Calculated properties

| compound | symmetry | system | method | remark | result |
|---|---|---|---|---|---|
| BaAu2SiSe4 | I222, #23 | Si-site Sb, 1 out of 4 | PET-OMAD-S (machine-learned potential) | - | substitution energy 1.50 eV |
| MgCu6Zn6 | P6/mmm, #191 | - | r2SCAN+D3(BJ) | - | density of states within about 0.4 eV of the Fermi level 0.262 states/eV per atom |
| ScAg8(110) slab | I4/mmm, #139 | slab thickness = 18.3 Å | LDA | - | density of states within about 0.2 eV of the Fermi level 0.502 states/eV per atom |
| Hf6Zr2Mn | P-62m, #189 | neutral vacant Hf site (14-fold site), 27-atom supercell | r²SCAN | - | largest shift of a host atom 0.534 Å |
| MgTiZn2(110) slab | Fm-3m, #225 | slab thickness = 8.9 Å | LDA | doubtful | density of states within about 0.2 eV of the Fermi level 0.828 states/eV per atom |
| In5S8 | I-4m2 | - | r2SCAN+D3(BJ)-ATM+SOC | - | density of states within about 0.4 eV of the Fermi level 0.708 states/eV per atom |
| Ni6Zn2N | - | thin (111)-oriented layer, approximately 12 Å thick, indexed in the ordered unit cell, with Cu on the outermost Ni sites | PBEsol+DMFT | - | theoretical band gap 0.00 eV |
| BaCa2MgSe4 | Cmcm, #63 | Se-site I (next to 2 Mg), x_I = 6.25% | r²SCAN | - | lattice constant a 4.299 Å; lattice constant b 14.52 Å; lattice constant c 14.72 Å; mean distance from the doped site to its 2 nearest neighbours 2.825 Å; change in volume per atom 1.618 % |
| PdF3 | P321, #150 | - | r²SCAN | - | theoretical band gap 0.00 eV |
| Sc5Pt4Sn(101) slab | P4/mmm, #123 | slab thickness = 12.8 Å | HSE | - | theoretical band gap 0.00 eV |
| ordered inverse spinel Mg2TiO4 | - | Mg-site As (6-fold site), 1 out of 8 | GGA-PBEsol | - | net spin moment of the cell 1 μB; largest spin moment on one atom 0.319 μB |
| LuNiIn2 | Cmcm, #63 | - | GGA-PBEsol | - | bulk modulus 96 GPa |
| Al5PAsSb3 | R3m, #160 | - | GGA-PBEsol | without LO-TO splitting | highest zone-center phonon frequency 420 cm⁻¹ |
| In4GaP5 | I-4 | - | r²SCAN | - | volume 24.5 Å³ per atom |
| BaAl2Se2Te2 | Cccm, #66 | neutral vacant Se site, 28-atom supercell | GGA-PBEsol | - | theoretical widest gap near the Fermi level 1.331 eV; theoretical gap between filled and empty levels 1.331 eV |
| MgSc2Zn | P4mm, #99 | - | PET-OMAD-S (machine-learned potential) | without LO-TO splitting | highest zone-center phonon frequency 229 cm⁻¹ |
| AuAg2S2 | I4/mmm | Se substituting for S, 1 in 10 | PET-OMat-S (machine-learned potential) | doubtful: it includes the strain energy of another functional's geometry | substitution energy -0.01 eV |
| MgNi2Si2 | I4/mmm, #139 | Si-site Ge, 1 out of 10 | r2SCAN+rVV10 | - | substitution energy 0.41 eV |
| SrScPt2In | I-4m2, #119 | Sc-site W, 1 out of 5 | GGA-PBEsol | - | substitution energy 3.13 eV |
| Fe2NiTe2 | Ibam, #72 | two-dimensional structure, 1L nanosheet | rVV10 | - | formation energy 0.13 eV per atom |
| V11Cr | Cmmm, #65 | - | r²SCAN | - | volume 13.1 Å³ per atom |
| Pd3Ag2Al | C2/m | neutral Ag vacancy (site 3 of 3), 36-atom cell | r²SCAN | - | density of states within about 0.4 eV of the Fermi level 0.258 states/eV per atom |
| half-Heusler MnRhSb(110) slab | - | slab thickness = 8.5 Å | HSE | - | net magnetic moment 1.46 μB per atom |
| Y5Ni2Te | Fmmm, #69 | Te-site Br, 1 out of 4 | SOGGA | - | density of states within about 0.4 eV of the Fermi level 1.003 states/eV per atom |